DFT results

| compound | space group | case | theory | remark | result |
|---|---|---|---|---|---|
| TiRhAs | P31m, #157 | Mg atom occupying a Ti lattice site, on 1 of 9 sublattice sites | r2SCAN | - | substitution energy 1.05 eV |
| FeIr$_2$Ni$_8$ | C2/m, #12 | - | HSE06 | - | magnetic moment 1.03 μB/atom |
| VRh | Cmmm, #65 | (100) facet, 14.4 Å thick film | r2SCAN | - | surface energy 3.13 J/m2 |
| TlCrOsO$_6$ | P312, #149 | (11$\bar{2}$0) facet, 10.2 Å thick film | PBEsol | - | surface energy 0.10 J/m2 |
| Sr3Au3Al2 | P21/m | - | PBEsol | - | density of states within about 0.4 eV of the Fermi level 0.591 states/eV per atom |
| PoI4 | P-1 | Se substituting for I (2-fold site), 1 in 24 | r2SCAN+D3(BJ) | - | net spin moment of the cell 1 μB; largest spin moment on one atom 0.491 μB |
| MgCu$_2$Zn$_3$O$_6$ | P31m, #157 | - | PBEsol | - | volume 11.7 Å³/atom |
| PtCoO$_2$ | R$\bar{3}$m, #166 | Ag atom occupying a Pt lattice site, 14.3% Ag doping | r2SCAN | - | density of states within about 0.4 eV of the Fermi level 0.146 states/eV per atom |
| CuMnSnSe$_4$ | Imma, #74 | - | r2SCAN | - | lattice constant a 7.597 Å; lattice constant b 7.740 Å; lattice constant c 10.71 Å |
| In$_3$GaN$_2$As$_2$ | Cm, #8 | (010) facet, 3.8 Å thick film | PET-OMAD-S+D3(BJ) (machine-learned potential) | - | surface energy 0.77 J/m2 |
| ScAgZn$_2$ | F$\bar{4}$3m, #216 | (110) facet, 6.8 Å thick film | r2SCAN+SOC | - | density of states within about 0.2 eV of the Fermi level 0.557 states/eV per atom |
| Ag$_4$Cu$_5$ | P$\bar{1}$, #2 | (001) facet, 17.5 Å thick film | HSE06 | doubtful: it includes the strain energy of another functional's geometry | surface energy 0.97 J/m2 |